DFT results

Ru(EtCp)2/O₂/H₂ thermal ALD process for Ru on Ru(10-15), doses: 10 Pa for 2 s then 100 Pa for 10 s then 100 Pa for 10 s, with 5 s purges by a mean-field microkinetic model on RPBE//rev-vdW-DF2 (worse than guessing on published processes) (remark: this model missed its lab check; every site acts as a step edge in the model; the precursor already loosens a ligand as it lands; the model has no sink for the precursor's carbon, so any that stays limits growth; no growth of Ru; that may be false, as this functional puts deposition too far uphill; not yet steady) => net Ru atom uptake per ALD cycle at 100 °C 0.0068 atoms/nm²